{"compound": "NaTh2S6", "space_group": "Pmm2, no. 25", "method": "r2SCAN+rVV10", "smallest principal plasma frequency [eV]": 0.01, "largest principal plasma frequency [eV]": 4.67, "Fermi velocity (RMS average) [10⁵ m/s]": 11.78, "resistivity–MFP product [10⁻¹⁶ Ω m²]": 80.3, "minimum ρλ over the transport axes [10⁻¹⁶ Ω m²]": 26.8, "majority-minus-minority spin polarisation of the current [%]": 0.0}
{"compound": "AlB2-type TiB2", "space_group": "P6/mmm", "method": "r2SCAN", "smallest principal plasma frequency [eV]": 3.59, "largest principal plasma frequency [eV]": 3.74, "Fermi velocity (RMS average) [10⁵ m/s]": 5.78, "resistivity–MFP product [10⁻¹⁶ Ω m²]": 23.0, "minimum ρλ over the transport axes [10⁻¹⁶ Ω m²]": 21.6, "resistivity scaling figure of merit ρ0 × λ (worst axis) [10⁻¹⁶ Ω m²]": 26.2}
{"compound": "SrPr4Pt5", "space_group": "Cmcm, no. 63", "method": "r2SCAN", "smallest principal plasma frequency [eV]": 1.85, "largest principal plasma frequency [eV]": 4.94, "Fermi velocity (RMS average) [10⁵ m/s]": 5.13, "resistivity–MFP product [10⁻¹⁶ Ω m²]": 17.0, "minimum ρλ over the transport axes [10⁻¹⁶ Ω m²]": 11.3, "resistivity scaling figure of merit ρ0 × λ (worst axis) [10⁻¹⁶ Ω m²]": 66.6}
{"compound": "NaLaRhH6", "space_group": "Pmmm", "method": "PBEsol", "smallest principal plasma frequency [eV]": 1.03, "largest principal plasma frequency [eV]": 5.40, "Fermi velocity (RMS average) [10⁵ m/s]": 7.81, "resistivity–MFP product [10⁻¹⁶ Ω m²]": 37.3, "minimum ρλ over the transport axes [10⁻¹⁶ Ω m²]": 15.2, "resistivity scaling figure of merit ρ0 × λ (worst axis) [10⁻¹⁶ Ω m²]": 199.8}
{"compound": "KCu4P2", "space_group": "R-3m, no. 166", "method": "r2SCAN", "smallest principal plasma frequency [eV]": 0.24, "largest principal plasma frequency [eV]": 4.97, "Fermi velocity (RMS average) [10⁵ m/s]": 6.77, "resistivity–MFP product [10⁻¹⁶ Ω m²]": 21.4, "minimum ρλ over the transport axes [10⁻¹⁶ Ω m²]": 14.3, "majority-minus-minority spin polarisation of the current [%]": 0.0}
{"compound": "LiSc3C4", "space_group": "Immm", "method": "r2SCAN", "smallest principal plasma frequency [eV]": 2.67, "largest principal plasma frequency [eV]": 4.21, "Fermi velocity (RMS average) [10⁵ m/s]": 3.33, "resistivity–MFP product [10⁻¹⁶ Ω m²]": 16.2, "minimum ρλ over the transport axes [10⁻¹⁶ Ω m²]": 11.6, "resistivity scaling figure of merit ρ0 × λ (worst axis) [10⁻¹⁶ Ω m²]": 21.8}
{"compound": "Li2RuSi", "space_group": "P4/nmm, no. 129", "method": "r2SCAN", "smallest principal plasma frequency [eV]": 1.20, "largest principal plasma frequency [eV]": 3.88, "Fermi velocity (RMS average) [10⁵ m/s]": 4.50, "resistivity–MFP product [10⁻¹⁶ Ω m²]": 23.8, "minimum ρλ over the transport axes [10⁻¹⁶ Ω m²]": 17.1, "resistivity scaling figure of merit ρ0 × λ (worst axis) [10⁻¹⁶ Ω m²]": 105.6}
{"compound": "LaCu4PO", "space_group": "Cmcm", "method": "PBEsol", "smallest principal plasma frequency [eV]": 0.39, "largest principal plasma frequency [eV]": 4.70, "Fermi velocity (RMS average) [10⁵ m/s]": 5.41, "resistivity–MFP product [10⁻¹⁶ Ω m²]": 23.8, "minimum ρλ over the transport axes [10⁻¹⁶ Ω m²]": 13.9, "resistivity scaling figure of merit ρ0 × λ (worst axis) [10⁻¹⁶ Ω m²]": 880.2}
{"compound": "TiTeSe", "space_group": "P21/m", "method": "r2SCAN", "smallest principal plasma frequency [eV]": 0.53, "largest principal plasma frequency [eV]": 2.07, "Fermi velocity (RMS average) [10⁵ m/s]": 3.30, "resistivity–MFP product [10⁻¹⁶ Ω m²]": 69.4, "minimum ρλ over the transport axes [10⁻¹⁶ Ω m²]": 49.4, "resistivity scaling figure of merit ρ0 × λ (worst axis) [10⁻¹⁶ Ω m²]": 329.0}
{"compound": "ReGa3", "space_group": "Cmmm, no. 65", "method": "PBE", "smallest principal plasma frequency [eV]": 1.30, "largest principal plasma frequency [eV]": 1.96, "Fermi velocity (RMS average) [10⁵ m/s]": 2.23, "resistivity–MFP product [10⁻¹⁶ Ω m²]": 47.9, "minimum ρλ over the transport axes [10⁻¹⁶ Ω m²]": 32.6, "resistivity scaling figure of merit ρ0 × λ (worst axis) [10⁻¹⁶ Ω m²]": 63.7}
{"compound": "NaZrS2", "space_group": "P63/mmc, no. 194", "method": "PBE", "smallest principal plasma frequency [eV]": 1.40, "largest principal plasma frequency [eV]": 4.55, "Fermi velocity (RMS average) [10⁵ m/s]": 5.30, "resistivity–MFP product [10⁻¹⁶ Ω m²]": 18.4, "minimum ρλ over the transport axes [10⁻¹⁶ Ω m²]": 12.9, "resistivity scaling figure of merit ρ0 × λ (worst axis) [10⁻¹⁶ Ω m²]": 131.9}
{"compound": "Lu3Ni4Ir2B3", "space_group": "C2, no. 5", "method": "PBE", "smallest principal plasma frequency [eV]": 1.82, "largest principal plasma frequency [eV]": 2.39, "Fermi velocity (RMS average) [10⁵ m/s]": 2.55, "resistivity–MFP product [10⁻¹⁶ Ω m²]": 32.6, "minimum ρλ over the transport axes [10⁻¹⁶ Ω m²]": 24.7, "resistivity scaling figure of merit ρ0 × λ (worst axis) [10⁻¹⁶ Ω m²]": 39.7}
{"compound": "ScNbB4", "space_group": "P6/mmm, no. 191", "method": "r2SCAN", "smallest principal plasma frequency [eV]": 3.62, "largest principal plasma frequency [eV]": 4.78, "Fermi velocity (RMS average) [10⁵ m/s]": 7.05, "resistivity–MFP product [10⁻¹⁶ Ω m²]": 18.7, "minimum ρλ over the transport axes [10⁻¹⁶ Ω m²]": 15.7, "resistivity scaling figure of merit ρ0 × λ (worst axis) [10⁻¹⁶ Ω m²]": 30.0}
{"compound": "MgOsGa2", "space_group": "P42/mnm", "method": "PBE", "smallest principal plasma frequency [eV]": 2.30, "largest principal plasma frequency [eV]": 2.31, "Fermi velocity (RMS average) [10⁵ m/s]": 2.31, "resistivity–MFP product [10⁻¹⁶ Ω m²]": 24.8, "minimum ρλ over the transport axes [10⁻¹⁶ Ω m²]": 22.7, "resistivity scaling figure of merit ρ0 × λ (worst axis) [10⁻¹⁶ Ω m²]": 26.1}
{"compound": "Mg2NiPtSb2", "space_group": "P-4m2, no. 115", "method": "r2SCAN+rVV10", "smallest principal plasma frequency [eV]": 4.91, "largest principal plasma frequency [eV]": 5.60, "Fermi velocity (RMS average) [10⁵ m/s]": 7.42, "resistivity–MFP product [10⁻¹⁶ Ω m²]": 13.4, "minimum ρλ over the transport axes [10⁻¹⁶ Ω m²]": 12.5, "resistivity scaling figure of merit ρ0 × λ (worst axis) [10⁻¹⁶ Ω m²]": 15.6}
{"compound": "Li2NiSn2", "space_group": "I4/mmm", "method": "r2SCAN", "smallest principal plasma frequency [eV]": 3.68, "largest principal plasma frequency [eV]": 5.24, "Fermi velocity (RMS average) [10⁵ m/s]": 6.80, "resistivity–MFP product [10⁻¹⁶ Ω m²]": 16.8, "minimum ρλ over the transport axes [10⁻¹⁶ Ω m²]": 14.1, "resistivity scaling figure of merit ρ0 × λ (worst axis) [10⁻¹⁶ Ω m²]": 26.9}